Calculated properties

Within PET-OMat-S (machine-learned potential), intermetallic La2Rh4Zn5In (Cmmm) (remark: doubtful: the cell and its end members may not have kept one structure) is found to have an energy of mixing from LaRh2Zn3 and LaRh2In3 in the P6/mmm structure of 4.650 meV/atom.